MS-B86bl predicts that trigonal W₂Mo₃AlN₆ in P3m1, No. 156 has a N(E) within ~0.4 eV of E_F of 0.564 states/eV per atom.
OFR2 gives Y_{La} in hexagonal La₃IrIn₃Sn₂ in P6̄2m, No. 189 (16.7% Y substitution) a N(E) within ~0.4 eV of E_F of 0.406 states/eV per atom.
TM gives In_{Sn} (11-fold site) in orthorhombic Sr₃Sn₅ in Cmcm, No. 63 (1 out of 20) a N(E) within ~0.4 eV of E_F of 0.418 states/eV per atom.
N12 gives trigonal Ga₅AlN₃As₃ in P31m, No. 157 a N(E) within ~0.4 eV of E_F of 0.122 states/eV per atom.
HSE12s predicts that cubic Hf₄Zr₄Ir₄CoNi₃ in P4̄3m, No. 215 has a N(E) within ~0.4 eV of E_F of 0.565 states/eV per atom, a spin polarization ratio near the Fermi energy of 1.63 % and a max. atomic spin moment m_s of 1.988 μ_B.
r2SCAN+D3(BJ) predicts that tetragonal Ta₃B₂ in P4/mbm, No. 127 has a N(E) within ~0.4 eV of E_F of 0.259 states/eV per atom.
r2SCAN+rVV10 predicts that Au_{Rh} in tetragonal Ti₂Rh in I4/mmm, No. 139 (1 out of 9) has a N(E) within ~0.4 eV of E_F of 0.583 states/eV per atom.
DFT-r2SCAN predicts that Zr_{Ca} in trigonal CaLaAl₂Si₂ in P3̄m1, No. 164 (1 out of 4) has a N(E) within ~0.4 eV of E_F of 0.345 states/eV per atom.
DFT-HSE06 gives a neutral S vacancy (site 2 of 2) in Zr2S3 in C2/m (30-atom cell) a N(E) within ~0.4 eV of E_F of 0.292 states/eV per atom.
BEEF-vdW predicts that neutral Oᵢ in tetragonal NbPt in P4/mmm, No. 123 (32 atoms per supercell) has a N(E) within ~0.4 eV of E_F of 0.653 states/eV per atom.
DFT-PBEsol predicts that Sc8Ir4ZnIn in C2/m has a N(E) within ~0.4 eV of E_F of 0.659 states/eV per atom and an enthalpy of mixing ΔH_mix from the R3̄m end members Sc₄Ir₂In and Sc₄Ir₂Zn of 5.692 meV/atom.
DFT-PBEsol predicts that trigonal YRhZn in P31m, No. 157 has a N(E) within ~0.4 eV of E_F of 0.513 states/eV per atom.
r2SCAN+rVV10 gives Pt_{Co} (site 2 of 2) in orthorhombic Ru₃Co₂NiCu₂ in C222, No. 21 (1 out of 8) a N(E) within ~0.4 eV of E_F of 1.004 states/eV per atom, a spin polarization ratio near the Fermi energy of -17.36 %, a net spin magnetic moment per cell of 22.95 μ_B and a max. atomic spin moment m_s of 1.961 μ_B.
DFT-PBEsol gives Pt_{Ni} (8-fold site) in CaCu5-type YbNi₅ (1 out of 30) (remark: doubtful) a N(E) within ~0.4 eV of E_F of 2.817 states/eV per atom and a net spin magnetic moment per cell of 13.36 μ_B.
r2SCAN+rVV10 gives tetragonal trinickel boride in I4̄, No. 82 a N(E) within ~0.4 eV of E_F of 0.824 states/eV per atom.
DFT-HSE06 predicts that a neutral Cu-on-Al antisite (site 2 of 4) in Rh2CuAgAl8 in P-1 (24-atom cell) has a N(E) within ~0.4 eV of E_F of 0.185 states/eV per atom.
DFT-PBEsol gives neutral V_{Au} in monoclinic Sc₄AuSe₃ in P2/c, No. 13 (32 atoms per supercell) a N(E) within ~0.4 eV of E_F of 0.582 states/eV per atom.
DFT-HSE06 predicts that Fe substituting for Al in Cu2Sb-type MnAlGe in P4/nmm (1 in 8) has a N(E) within ~0.4 eV of E_F of 0.320 states/eV per atom, a spin polarization ratio near the Fermi energy of -30.31 %, a net spin magnetic moment per cell of 29.29 μ_B and a max. atomic spin moment m_s of 3.556 μ_B.
DFT-r2SCAN predicts that Zr3Mo2 in I4/mmm has a N(E) within ~0.4 eV of E_F of 1.348 states/eV per atom.
DFT-PBEsol predicts that tetragonal La₈Ge₅Sb in I4̄, No. 82 has a N(E) within ~0.4 eV of E_F of 0.647 states/eV per atom.
DFT-r2SCAN predicts that trigonal MgAuP in P3m1, No. 156 has a N(E) within ~0.4 eV of E_F of 0.186 states/eV per atom.
DFT-HSE06 predicts that tetragonal Zr₂Sb in I4/mmm, No. 139 has a N(E) within ~0.4 eV of E_F of 0.534 states/eV per atom.
DFT (LDA) gives cubic CaZnSn in F4̄3m, No. 216 a N(E) within ~0.4 eV of E_F of 0.141 states/eV per atom.
HISS predicts that tetragonal iron disilicide in P4/mmm, No. 123 has a N(E) within ~0.4 eV of E_F of 0.224 states/eV per atom.